Simulation summary

Y₂O₃(s) in Ia-3, etch reaction 1/2 Y2O3(s) + 3 HCl(g) + TMEDA(g) → YCl3(TMEDA)(g) + 1.5 H2O(g) (TMEDA = tetramethylethylenediamine)
functional: r2SCAN+rVV10
overall reaction energy per removed atom: -1.29 eV

a-SiO₂ with an OH site density of 4.1 sites/nm², reaction Ru(tmm)(CO)3 → Ru(tmm)(CO)2* + CO (Ru(tmm)(CO)3 = tricarbonyl(trimethylenemethane)ruthenium) at a full inhibitor layer of 2,2,6,6-tetramethyl-3,5-heptanedione (enol) (bound by Hthd + OH* → C11H19O2* + H2O; 1.4 per nm²), cell footprint 1.45 nm²
functional: ωB97M-V//r2SCAN+rVV10
remark: not checked against measurements; one patch of a glass that a learned potential made; the reference layer relaxed to a lower form; the separated products may be too high; the slab has a lower form
overall reaction energy, separated reactants to separated products: 0.93 eV

N on O's site in amorphous Ga2O3, Fermi level at the conduction band minimum, against ½N2 and ½O2
functional: DD-PBE0
remark: a learned potential made the glass; not checked against measurements, and a related check on crystals missed; a single hole may be bound too weakly
formation energy standard deviation among defect sites, charge 0: 0.21 eV

RhSi(011) surface process RhCl₃* + H* → RhCl₂* + HCl* (terminating layer Si, MnP-type crystal, axis order b < a < c)
functional: rev-vdW-DF2
remark: the saddle is only one stage's, and another may be higher; DFT didn't follow the whole path
stretched Rh-Cl bond length in the TS geometry (bond breaking): 2.48 Å
Cl···H distance in the TS geometry (bond making): 1.52 Å
TS imaginary mode frequency with a frozen slab (absolute value): 262 cm-1
q_Bader(ads) at the TS: -1.39 e
zero-point energy correction to the forward activation energy: -0.12 eV

gas-phase protolysis Ru(C2H5)Cp(CO)2 + HCl → Ru(C2H5)Cl(CO)2 + CpH
functional: ωB97X-D3(BJ)
Ru–C bond distance (reacting bond, first reactant): 2.25 Å
MBO of the reacting Ru–C bond in reactant 1: 1.82
Ru partial charge in the first reactant (Hirshfeld scheme): 0.33 e
length of the reacting H–Cl bond in the second reactant: 1.28 Å
Mayer bond order of the reacting H-Cl bond in the second reactant: 0.99

gaseous Mo(O)MeCl, name: chloro(methyl)oxomolybdenum
functional: ωB97M-V//ωB97X-D3(BJ)
energy of the relaxed cation relative to the cation at the neutral geometry: -0.78 eV
energy change on structural relaxation of the anion after vertical electron attachment: -0.09 eV

clean W(110) surface, O atom (bonded to Ru) of intact adsorbed RuO4, adsorbed at an areal density of 0.88/nm²
functional: PBEsol ΔSCF on r2SCAN+rVV10 geometries
remark: not checked against measurements; partly dissociated, with a bond stretched by over 18%; at best metastable, as a reacted form is lower; a charge-transfer final state, so the main line may lie higher
O 1s BE shift (after adding the work function of the surface without adsorbates, reference: O attached to Ru in RuO₄ vapor): -4.30 eV

amorphous 10:1:1 indium-gallium-zinc oxide, In atom (bonded to 5 O at 2.07 to 2.28 Å) (the higher in coupling of 2 such), undefected host, quenched structure no. 1
functional: HSE06 on r2SCAN geometries
remark: such values missed their lab check, which had only other elements; a learned potential made the glass
¹¹⁵In quadrupolar coupling constant C_Q: 240 MHz